Simulation summary

compound; symmetry; theory; result
MoFeB; Cmcm, orthorhombic; r2SCAN+SOC; "orbital moments (spins along c, Fe) 0.058 μB; orbital moments (spins along a, Fe) 0.055 μB"
Ni3VSe2S2; Cmm2, orthorhombic; r2SCAN+SOC; "orbital moments (spins along b, V) 0.001 μB; orbital moments (spins along b, Se) 0.003 μB; orbital moments (spins along c, V) -0.002 μB; orbital moments (spins along c, Se) 0.003 μB"
Cs2Mn3ScF12; R-3m, rhombohedral; r2SCAN+SOC; "orbital moments (spins along c, Mn) -0.013 μB; orbital moments (spins along a, Mn) -0.003 μB"
MgMnRh4Ga2; P4/mmm, tetragonal; r2SCAN+SOC; "orbital moments (spins along b, Mn) 0.024 μB; orbital moments (spins along c, Mn) 0.023 μB"
Ni8Te; I4/mmm, tetragonal; r2SCAN+SOC; "orbital moments (spins along c, Te) -0.003 μB; orbital moments (spins along a, Te) -0.006 μB"
Mn2CoSb; Imm2; r2SCAN+SOC; "orbital moments (spins along b, Sb) 0.003 μB; orbital moments (spins along a, Sb) 0.003 μB"
TiFeRh2; P4/mmm, tetragonal; r2SCAN+SOC; "orbital moments (spins along c, Fe) 0.055 μB; orbital moments (spins along a, Fe) 0.058 μB"
Ba2Mn2O5; Pbam; r2SCAN+SOC; "orbital moments (spins along b, Mn) -0.011 μB; orbital moments (spins along a, Mn) -0.009 μB"
Fe8Co2Ga; C2/m, monoclinic; r2SCAN+SOC; orbital moments (spins along [1 0 0.85], Co) 0.072 μB
Fe3Al9Si; P63/mmc, hexagonal; r2SCAN+SOC; "orbital moments (spins along c, Fe) 0.034 μB; orbital moments (spins along a, Fe) 0.031 μB"
Cr2Fe3Rh4; C2/m, monoclinic; r2SCAN+SOC; "orbital moments (spins along b, Cr) 0.007 μB; orbital moments (spins along [0.09 0 1], Cr) 0.013 μB"
GdOBr; P4/nmm; r2SCAN+SOC; "orbital moments (spins along c, Gd) 0.018 μB; orbital moments (spins along a, Gd) 0.016 μB"
Pt2NiIn; P4/mmm; r2SCAN+SOC; "orbital moments (spins along c, Pt) 0.031 μB; orbital moments (spins along a, Ni) 0.004 μB"
LaFe2Al2B; P4/mmm, tetragonal; r2SCAN+SOC; orbital moments (spins along c, Fe) 0.041 μB
Ni3PtO; Pm-3m, cubic; r2SCAN+SOC; "orbital moments (spins along c, Ni) 0.024 μB; orbital moments (spins along a, Ni) 0.031 μB"
TiTe; Pnma, orthorhombic; r2SCAN+SOC; "orbital moments (spins along a, Te) 0.003 μB; orbital moments (spins along c, Ti) -0.022 μB; orbital moments (spins along c, Te) 0.003 μB"
TaVRhIr; I-4m2, tetragonal; r2SCAN+SOC; "orbital moments (spins along [2 0 −1], V) -0.016 μB; orbital moments (spins along [2 0 −1], Rh) 0.000 μB"
antiperovskite Mn3InN; Pm-3m; r2SCAN+SOC; "orbital moments (spins along c, Mn) 0.011 μB; orbital moments (spins along a, Mn) 0.010 μB"
CaTaNi10; Pmmm, orthorhombic; r2SCAN+SOC; "orbital moments (spins along a, Ta) 0.006 μB; orbital moments (spins along c, Ta) 0.000 μB"
La2Mn2Zn15; R-3m, rhombohedral; r2SCAN+SOC; "orbital moments (spins along c, Mn) 0.004 μB; orbital moments (spins along a, Mn) 0.002 μB"
TiNi4Ir; C2/m, monoclinic; r2SCAN+SOC; "orbital moments (spins along [1 0 −0.18], Ti) -0.005 μB; orbital moments (spins along [1 0 −0.18], Ir) 0.014 μB; orbital moments (spins along b, Ir) 0.023 μB"
Nb2CoPt; P4/mmm, tetragonal; r2SCAN+SOC; "orbital moments (spins along c, Co) 0.047 μB; orbital moments (spins along c, Pt) 0.019 μB; orbital moments (spins along a, Pt) 0.011 μB"
Sc2Fe3Co; P63/mmc; r2SCAN+SOC; "orbital moments (spins along c, Fe) 0.045 μB; orbital moments (spins along a, Fe) 0.044 μB"
FePd14Zn; Amm2; r2SCAN+SOC; "orbital moments (spins along a, Fe) 0.065 μB; orbital moments (spins along b, Fe) 0.067 μB"
ZrNi8Au3; R3m, rhombohedral; r2SCAN+SOC; "orbital moments (spins along c, Zr) -0.007 μB; orbital moments (spins along a, Zr) -0.006 μB"
Fe8As; I4/mmm, tetragonal; r2SCAN+SOC; "orbital moments (spins along c, As) 0.002 μB; orbital moments (spins along a, As) 0.004 μB"
NbCo2Rh; P4/mmm, tetragonal; r2SCAN+SOC; orbital moments (spins along c, Nb) -0.004 μB
CrMn5Co2; I4/mmm, tetragonal; r2SCAN+SOC; "orbital moments (spins along c, Cr) -0.011 μB; orbital moments (spins along a, Cr) -0.014 μB; orbital moments (spins along a, Co) 0.049 μB"
Fe3Ir; P63/mmc, hexagonal; r2SCAN+SOC; "orbital moments (spins along b, Ir) 0.003 μB; orbital moments (spins along c, Ir) 0.004 μB"
MgCrRh6; P4/mmm; r2SCAN+SOC; "orbital moments (spins along c, Cr) 0.020 μB; orbital moments (spins along a, Cr) 0.015 μB"
LiFeMo2O8; P-1, triclinic; r2SCAN+SOC; "orbital moments (spins along [0.38 1 0.69], Fe) 0.013 μB; orbital moments (spins along [1 −0.16 0.48], Fe) 0.013 μB"
CrRh3Ir2; P21/m, monoclinic; r2SCAN+SOC; "orbital moments (spins along [−0.01 0 1], Cr) 0.040 μB; orbital moments (spins along [1 0 0.01], Cr) 0.050 μB"